{"compound": "cubic antiperovskite lithium oxychloride", "system": "compare: mixture", "method": "BEEF-vdW against the same mixture", "BEEF-vdW decomposition energy ΔEd (compound minus competing-phase mixture) [meV per atom]": 20}
{"compound": "BaSrNH", "space_group": "P3m1", "system": "compare: mixture", "method": "BEEF-vdW against the same mixture", "BEEF-vdW decomposition energy ΔEd (compound minus competing-phase mixture) [meV per atom]": 34}
{"compound": "NaSrCu2P2", "space_group": "P-3m1", "system": "compare: mixture", "method": "BEEF-vdW against the same mixture", "BEEF-vdW decomposition energy ΔEd (compound minus competing-phase mixture) [meV per atom]": 17}
{"compound": "ZrIn3SiTe", "space_group": "P4/nmm", "system": "compare: mixture", "method": "BEEF-vdW against the same mixture", "BEEF-vdW decomposition energy ΔEd (compound minus competing-phase mixture) [meV per atom]": 51}